{"formula": "SrLaMnNbO6", "sg": "Pc, no. 7", "xc": "r2SCAN+U", "largest atomic moment [μB]": 4.21, "magnetisation [T]": 0.00, "lead of parallel spins over the best other order [meV per magnetic atom]": -7}
{"formula": "ordered FeGa0.2Al0.8", "sg": "P4/mmm, no. 123", "xc": "DFT-r2SCAN", "largest atomic moment [μB]": 2.53, "magnetisation [T]": 0.00, "size of the spin polarisation at Fermi level [%]": 0.00, "lead of parallel spins over the best other order [meV per magnetic atom]": -119}
{"formula": "Ba3IrN3", "sg": "P63/m, no. 176", "xc": "DFT-r2SCAN", "largest atomic moment [μB]": 0.18, "magnetisation [T]": 0.00, "size of the spin polarisation at Fermi level [%]": 0.00, "lead of parallel spins over the best other order [meV per magnetic atom]": -21}
{"formula": "MnTiO4", "sg": "P21/c, no. 14", "xc": "r2SCAN+U", "largest atomic moment [μB]": 2.55, "magnetisation [T]": 0.00, "lead of parallel spins over the best other order [meV per magnetic atom]": -4}
{"formula": "MnFe8", "sg": "I4/mmm", "xc": "DFT-r2SCAN", "largest atomic moment [μB]": 3.56, "magnetisation [T]": 1.84, "size of the spin polarisation at Fermi level [%]": 54, "lead of parallel spins over the best other order [meV per magnetic atom]": -14}
{"formula": "FePt5Ga2", "sg": "Cmmm, no. 65", "xc": "DFT-r2SCAN", "remark": "the magnetic order is undecided", "largest atomic moment [μB]": 3.36, "magnetisation [T]": 0.00, "size of the spin polarisation at Fermi level [%]": 0.00, "lead of parallel spins over the best other order [meV per magnetic atom]": -7}
{"formula": "CrTiVTe4", "sg": "Cm, no. 8", "xc": "DFT-r2SCAN", "largest atomic moment [μB]": 3.41, "magnetisation [T]": 0.46, "lead of parallel spins over the best other order [meV per magnetic atom]": 12}
{"formula": "Ba6Rh2Ag", "sg": "P-31m, no. 162", "xc": "DFT-r2SCAN", "remark": "the magnetic order is undecided", "largest atomic moment [μB]": 0.01, "magnetisation [T]": 0.01, "size of the spin polarisation at Fermi level [%]": 28}
{"formula": "Mn5Ga3", "sg": "Cmmm", "xc": "DFT-r2SCAN", "largest atomic moment [μB]": 3.54, "magnetisation [T]": 0.00, "size of the spin polarisation at Fermi level [%]": 0.00, "lead of parallel spins over the best other order [meV per magnetic atom]": -62}
{"formula": "MgCr2Se4", "sg": "C2/m, no. 12", "xc": "DFT-r2SCAN", "remark": "the magnetic order is undecided", "largest atomic moment [μB]": 2.91, "magnetisation [T]": 0.48, "lead of parallel spins over the best other order [meV per magnetic atom]": 0.0}
{"formula": "Mn2Ge3O8", "sg": "P4332, no. 212", "xc": "r2SCAN+U", "largest atomic moment [μB]": 4.06, "magnetisation [T]": 0.00, "lead of parallel spins over the best other order [meV per magnetic atom]": -27}
{"formula": "AgV2O6", "sg": "P-1, no. 2", "xc": "r2SCAN+U", "largest atomic moment [μB]": 0.37, "magnetisation [T]": 0.00, "lead of parallel spins over the best other order [meV per magnetic atom]": -47}
{"formula": "SrLaBi", "sg": "I4/mmm, no. 139", "xc": "r2SCAN+rVV10", "remark": "the magnetic order is undecided", "largest atomic moment [μB]": 0.37, "magnetisation [T]": 0.07, "size of the spin polarisation at Fermi level [%]": 26, "lead of parallel spins over the best other order [meV per magnetic atom]": 0.0}
{"formula": "NiInW2O8", "sg": "P1, no. 1", "xc": "r2SCAN+U", "largest atomic moment [μB]": 1.69, "magnetisation [T]": 0.09, "lead of parallel spins over the best other order [meV per magnetic atom]": -35}
{"formula": "CoIn", "sg": "P4/nmm, no. 129", "xc": "DFT-PBEsol", "remark": "the magnetic order is undecided", "largest atomic moment [μB]": 1.55, "magnetisation [T]": 0.48, "size of the spin polarisation at Fermi level [%]": 47, "lead of parallel spins over the best other order [meV per magnetic atom]": 2}
{"formula": "Gd3CuO6", "sg": "R-3, no. 148", "xc": "r2SCAN+U", "remark": "the magnetic order is undecided", "largest atomic moment [μB]": 6.83, "magnetisation [T]": 1.59, "lead of parallel spins over the best other order [meV per magnetic atom]": -12}